Calculated properties

Task: estimate the r2SCAN+rVV10 result for triclinic GdIn6GaSe20 [P1].
Answer: bulk modulus B0 19 GPa

Q: What does r²SCAN give for monoclinic AgHgCdGaS4 [Pc]?
A: The bulk modulus B0 is 62 GPa.

Task: estimate the r²SCAN result for orthorhombic Ag2CuAsS4 [Pmn2_1].
Answer: bulk modulus B0 62 GPa

Q: What does r²SCAN give for monoclinic MgRuGa2 [P2_1/c]?
A: The bulk modulus B0 is 105 GPa.

Q: What does r2SCAN+U give for Ca7Cu8NiO16 [Amm2]?
A: The bulk modulus B0 is 126 GPa.

Task: estimate the r2SCAN+rVV10 result for orthorhombic ScSbO4 [Pnc2].
Answer: bulk modulus B0 188 GPa

Task: estimate the r²SCAN result for ScHfTi2N4 [P63/mmc].
Answer: bulk modulus B0 268 GPa

Q: What does r²SCAN give for hexagonal Y7Ga16Pb [P6/mmm]?
A: The bulk modulus B0 is 77 GPa.

Q: What does r2SCAN+rVV10 give for Rb2GaSb2 [Pnma]?
A: The bulk modulus B0 is 16 GPa.

Task: estimate the r2SCAN+U result for Y7Cu16TaO32 [P1].
Answer: bulk modulus B0 148 GPa

Task: estimate the r²SCAN result for hexagonal SrTa4O11 [P6_322] (no spin).
Answer: bulk modulus B0 188 GPa

Task: estimate the r²SCAN result for Gd2WO6 [P212121].
Answer: bulk modulus B0 142 GPa

Q: What does r2SCAN+rVV10 give for N3SO2F [Cc]?
A: The bulk modulus B0 is 13 GPa.

Task: estimate the r²SCAN result for ZnTa3Se6 [P6322].
Answer: bulk modulus B0 73 GPa

Task: estimate the r²SCAN result for tetragonal Ir2Au4Be2Al [I4/mmm].
Answer: bulk modulus B0 186 GPa

Task: estimate the r²SCAN result for orthorhombic CsPt5SbTe2 [Cmmm].
Answer: bulk modulus B0 49 GPa